Bi2Pb2S5, sheet, parallel bilayer, S-on-Bi stacking by r2SCAN+rVV10 -> interlayer binding energy of the bilayer 0.270 J/m²
Bi2Po2S, sheet, double layer, interlayer rotation 180°, Po–Po eclipsed across the interface by rev-vdW-DF2 -> interlayer binding energy of the bilayer 0.204 J/m²
BSe, sheet, 2L, θ = 180°, Se-over-hollow registry by rVV10 -> interlayer binding energy of the bilayer 0.340 J/m²
Sb2SSe2, sheet, two layers, parallel, Se over S by r2SCAN+D4 -> interlayer binding energy of the bilayer 0.254 J/m²
AlGaSSe, sheet, double layer, interlayer rotation 180°, Se–Se eclipsed across the interface by PBEsol+D3(BJ) -> interlayer binding energy of the bilayer 0.433 J/m²